1. amorphous In-Ga-Zn-O (In:Ga:Zn = 2:1:2), O atom (bonded to 2 In and 1 Zn; 3.60 Å from the defect) at an O vacancy holding one H (charge +1; as H on metal; the missing O was bonded to 2 In and 2 Zn; nearest metals In at 2.1 Å, In at 2.3 Å, Zn at 2.5 Å, Zn at 3.1 Å and In at 3.7 Å): LAK on r2SCAN geometries (remark: such values missed their lab check; a learned potential made the glass; the sign means little, as η is near 1) NQCC C_Q for ¹⁷O 3.72 MHz
2. monoclinic HfO2 (space group P21/c), interstitial N, net spin 1 μB at charge -2 and 0 μB at charge -3: DD-r2SCAN (remark: one charge is never the lowest (negative U); the same atoms are lower as another defect; the host also self-traps holes; such values missed their lab check) Eem for hole capture at q = -3 (vertical, if radiative) 1.71 eV, vertical photoionization energy for hole emission from charge state -2 5.48 eV
3. C₆H₆-covered N/Ti-terminated TiN(100), slab cell with a surface area of 1.34 nm²: RPBE//rev-vdW-DF2 (remark: not checked against measurements) average chemisorption or physisorption energy per adsorbate at 0.7 per nm², negative if bound 0.36 eV, average chemisorption or physisorption energy per adsorbate at 1.5 per nm², negative if bound 0.40 eV, average chemisorption or physisorption energy per adsorbate at 2.2 per nm², negative if bound 0.46 eV, average chemisorption or physisorption energy per adsorbate at 3.0 per nm², negative if bound 0.39 eV, average chemisorption or physisorption energy per adsorbate at 4.5 per nm², negative if bound 0.42 eV
4. PtSi (space group Pnma), Si vacancy: PBEsol + defect scattering theory (remark: not checked against measurements; the crystal distorts easily, so it may depend on the cell) direction-averaged residual resistivity per atomic percent in the dilute limit 16.5 μΩ cm per at.%, Δρ0,a/c in the dilute limit 15.8 μΩ cm per at.%, b-axis residual resistivity per atomic percent in the dilute limit 15.1 μΩ cm per at.%, c-axis residual resistivity per atomic percent in the dilute limit 18.7 μΩ cm per at.%
5. sinoite (disilicon dinitride oxide), N vacancy (VN), charge +2, spin 1/2, about C1 symmetry, nucleus: O with 2 Si at 1.59 to 1.67 Å, 3.64 Å from the atom with the most spin: r2SCAN on HSE06 geometries (remark: this charge is never the stable one; in a test radical the isotropic part was over 25% off the all-electron value) isotropic part of the ¹⁷O hyperfine tensor -45.9 MHz, ¹⁷O dipolar hyperfine coupling T (A∥ = a_iso + 2T) -5.12 MHz
6. gaseous MoH(CO)2⁺, triplet, cation of: dicarbonylhydridomolybdenum: B2GP-PLYP-D3(BJ)//ωB97X-D3(BJ) (remark: the singlet is spin-contaminated, so the true gap is probably about twice this; a ground state's spin is unsure) triplet-to-singlet electronic energy change 0.32 eV
7. gaseous AlMe2(nPr), name: dimethyl(propyl)aluminium: ωB97X-D3(BJ) shortest centre–ligand Al–C bond distance 1.957 Å, longest Al(center)–C(ligand) distance 1.962 Å, smallest angle subtended at aluminum by two bonded carbon atoms 119 °, widest angle at aluminum between two Al–C bonds 121 °
8. slab of Ge(110) whose top-layer atoms are each capped with one H, etch step (*Ge)(*GeH)2GeH + H2O(g) → (*Ge)(*GeH)GeH(OH) + *GeH2 (H2O breaking the Ge-Ge chain bond), A_cell = 1.36 nm²: RPBE//r2SCAN+rVV10 (remark: not checked against measurements) energy of adsorption before reaction (negative = favourable) 0.04 eV, ΔE (separated reactants → product) 1.46 eV
9. 4H-SiC (space group P6₃mc) in which N replaces 2.08% of the C atoms (1.0×10²¹ cm⁻³), r2SCAN cell dimensions of the dopant-free crystal, periodic neutral dopants, k site 4-fold coordinated by Si, local point group 3m, spin-orbit effects excluded: HSE06 on r2SCAN geometries (remark: this method missed its lab check; another form is close in energy, and other methods may prefer it) optical effective mass along the c axis (undoped host, rigid bands, same electron concentration) 0.616 m_e, Drude effective mass transverse to the c axis of the dopant-free host with the same number of electrons in rigid bands 0.364 m_e
10. amorphous In-Ga-Zn-O (In:Ga:Zn = 10:1:1), In atom (bonded to 5 O; 3.57 Å from the defect) at interstitial H (charge -1; as a hydroxyl; nearest metals In at 2.6 Å, Zn at 2.6 Å, In at 2.7 Å, In at 2.8 Å and Zn at 2.9 Å): HSE06 on r2SCAN geometries (remark: such values missed their lab check, which had only other elements; a learned potential made the glass; it may ionize in a larger cell; metals trap two of the electrons, and in HSE06 such forms are almost never as stable as charge +1) QCC C_Q for In-115 -281 MHz
11. Si-Si bond-breaking attack of OH⁻(aq) on the Si(SiH₃)₂F-SiH₃ cluster model of silicon, associative pathway, 3 additional explicit waters, etchant concentration 1 mol/L: LC-ωPBE-D3(BJ)/SMD//B3LYP-D4 (remark: this method missed its lab check; the change with temperature is unreliable; rough, as its top isn't a saddle) log10(k_Eyring/s⁻¹) per bond at 80 °C with 1 mol/L etchant 6.3
12. chromium–iron neutral-atom pair in isolation, lowest state found, positive when the dipole vector (− to +) points toward Fe: scalar-relativistic r2SCAN electric dipole moment at an internuclear distance of 1.1 Å -0.79 D, electric dipole moment at an internuclear distance of 1.2 Å -0.94 D, electric dipole moment at an internuclear distance of 1.3 Å -0.88 D, electric dipole moment at an internuclear distance of 1.4 Å -0.83 D, electric dipole moment at an internuclear distance of 1.5 Å -0.82 D, electric dipole moment at an internuclear distance of 1.6 Å -0.83 D
13. an extra Cl atom in amorphous Ti42Si8N50, mean over cells, most stable site half filled in equilibrium with ideal Cl2 gas: DFT (r2SCAN) (remark: not checked against measurements; a most stable site has a host atom moved to another place, and a lower one may have been missed; the glass itself settled at a site, which makes this unsure; a site's energy may be too low, if the glass itself settled; a learned potential made the glass) log10 of the gas pressure in bar at 25 °C -49.9, log10 of the gas pressure in bar at 100 °C -38.0, log10 of the gas pressure in bar at 400 °C -17.1
14. (110) CuCl surface, ligand transfer Cl* + Hacac → acac* + HCl, which hands acac to a top Cu atom (originally bonded to 3 Cl), 1.60 nm² slab cell: r2SCAN+rVV10 (remark: the whole slab distorted, so it may not be the real surface) O-Cu separation at the saddle point (bond formed in the reaction) 2.23 Å, H-Cl separation at the saddle point (bond formed in the reaction) 1.31 Å, hydrogen-oxygen distance in the transition-state geometry, for the bond that breaks 2.17 Å, Cl–Cu separation at the saddle point (shortest of 3 bonds broken in the reaction) 2.68 Å, Cl–Cu separation at the saddle point (longest of 3 bonds broken in the reaction) 4.12 Å, ν_imag of the transition state (lower bound) 203 cm⁻¹
15. LuSi (space group Cmcm), Lu vacancy: PBEsol + dilute-defect thermodynamics with r2SCAN vibrations (remark: the same calculation in r2SCAN missed its lab check on diffusion in compounds) log10 of the equilibrium defect concentration per lattice site at 400 °C in the stoichiometric crystal -16.3, log10 ceq (per lattice site) at 400 °C, Lu-rich by 0.2 at.% -30.1, log10 ceq (per lattice site) at 400 °C, Si-rich by 0.2 at.% -9.0
16. Mg3Sn (space group P63/mmc): DFT (r2SCAN) lattice constant a 6.290 Å, c-axis lattice parameter 5.177 Å
17. MoP (molybdenum phosphide) (space group P6̄m2, No. 187), Co diffusing interstitially: optB86b-vdW on r2SCAN geometries (remark: not checked against measurements) activation energy for migration in the [001] direction 1.82 eV, upper bound on the migration barrier for three-dimensional diffusion 3.44 eV, E_sol of Co at the highest saddle point (μ_Co = E_bulk) 4.14 eV
18. Si-site S at the (110) twin boundary in NiSi (MnP structure type), solute concentration at the boundary of 1 atom/0.68 nm²: DFT-PBEsol (remark: not checked against measurements) segregation energy at the most stable site, relative to a substitutional site in bulk NiSi (negative = favorable segregation) -0.24 eV
19. intermetallic CuAl (space group C2/m, No. 12), Ni dopant on a Cu site (NiCu), 4i Wyckoff site of Cu, closest atom Al at a distance of 2.49 Å, unit cell with β = 125°: LAK + defect scattering theory (remark: not checked against measurements) direction-averaged residual resistivity per atomic percent in the dilute limit 1.14 μΩ cm per at.%
20. an adatom of Cl on free-standing monolayer 2H-WSe2: hybrid DFT (HSE06) (remark: not checked against measurements) binding energy of the free neutral atom to the sheet (positive if bound) 0.68 eV
21. amorphous InGaZnO4 (cooled at 3 K/ps), Zn atom (bonded to 4 O; 2.96 Å from the defect) at an O vacancy holding two H (charge +2; as one H on metal and a hydroxyl; the missing O was bonded to 2 In and 1 Ga; nearest metals Ga at 1.9 Å, In at 2.0 Å, In at 2.3 Å, Ga at 3.3 Å and Zn at 3.6 Å): HSE06 on r2SCAN geometries (remark: such values missed their lab check; a learned potential made the glass) ⁶⁷Zn C_Q 32.2 MHz
22. β-gallia, Si dopant on a Ga site (SiGa), q = +1, 4-coordinate Ga site, point group Cs: HSE06 at r2SCAN's lattice mean Si–O distance (defect Si to 4 O neighbours) 1.649 Å
23. Hf-substituted CoSi₂(111) (Si-terminated, one Si → Hf, site depth 6.1 Å): rev-vdW-DF2 vertical position of Hf above the clean surface's outermost atoms -6.06 Å, Hf off-centering distance 0.03 Å, r(Hf–nearest Co) 2.42 Å, r(Hf–nearest Si) 2.76 Å, q_Bader(Hf) 1.37 e, greatest distance moved by a host atom 0.23 Å
24. interstitial H near the interface of SiO2 on Si(111), 0.1 Å into the amorphous SiO2 from interface 2, bonded to 2 Si at charge +1, bonded to 1 Si at charge -1: DFT (r2SCAN) (remark: one site in one model; the same calculation in HSE06 missed its lab check) effective correlation energy U (negative for negative-U behavior), charge state 0 -0.05 eV
25. gas-phase dissociation HfH(vinyl)3⁺ (rearranged) → HfH(vinyl)2⁺ + C2H3: ωB97M-V//ωB97X-D3(BJ) (remark: not checked against measurements) dissociation energy (T = 0 K) 3.38 eV
26. adsorbate-free β-Si₃N₄(0001), N atom (in C9H24HfN3; bonded to 2 C and Hf, and to Si of the surface; N-C 1.50 to 1.51 Å, N-Hf 2.21 Å, N-surface Si 1.96 Å) of the adsorbed product of the step Hf(NEtMe)4 → Hf(NEtMe)3* + NEtMe*, adsorbed at a surface density of 0.67 × 10¹⁴ per cm²: PBEsol ΔSCF on r2SCAN+rVV10 geometries (remark: not checked against measurements; the surface is metastable, as it has a lower form; the product may have lower forms) N 1s binding energy shift vs. N bound to 2 C and Hf in gaseous TEMAH 2.96 eV
27. MoO₂Cl₂ adsorbed on Si(111)-(1×1)-H with monolayer H termination of the top Si atoms, adsorbed as the whole molecule, 0.87 per square nanometre: HSE06-D3//r2SCAN+rVV10 (remark: not checked against measurements; at best metastable, as a reacted form is lower in r2SCAN+rVV10) E_ads (negative for stable adsorption) -0.50 eV
28. NiAl (nickel monoaluminide) (space group Pm3̄m, No. 221), one F atom captured by the Ni monovacancy, F at a site neighboring 2 Al: DFT (r2SCAN) F Bader charge -1.01 e, F Bader volume 10.2 Å3
29. an antiparallel bilayer of HfS2 sliding from AbC AcB to AbC BaC stacking, under a vertical pressure of 2 GPa, sites lettered from the bottom, anions in capitals: optB86b-vdW (remark: not checked against measurements) in-plane lattice constant held at the single-layer value 3.612 Å, change in electrostatic potential difference across the slab (vacuum above minus vacuum below) -100.1 mV, reversible 2D polarisation P⊥ (half the absolute change in perpendicular dipole moment per unit area) 0.443 pC/m, 2D elastic stiffness constant C11 of the monolayer 84.6 N/m, 2D elastic stiffness constant C12 of the monolayer 14.8 N/m
30. reaction Ru(CH3NC(CH3)NCH2)(Me-amd)* → Ru(Me-amd)* + CH3NC(CH3)NCH2* on Ru(0001), Me-amd: N,N'-dimethylacetamidinate: rev-vdW-DF2 (remark: this method puts whole depositions too far uphill) ΔEr (each adsorbed species calculated separately) 0.16 eV
31. the second intermediate in the aqueous cleavage of the Si-O bond of Si(OSiH3)F2-OSiH3 (a cluster model of SiO2) by H3PO4, 3 further explicit waters, etchant at 1 mol/L, associative path; at this point: adduct: B3LYP-D4/C-PCM Si–O(leaving group) distance 1.888 Å
32. dissociative electron ionisation of an isolated CoOI₂ molecule giving neutral CoI₂, O⁺ and 2 outgoing electrons: CCSD(T)//ωB97X-D3(BJ) (remark: not checked against measurements; a large triples correction; a ground state's spin is unsure) thermochemical reaction threshold ΔE(0 K) 15.46 eV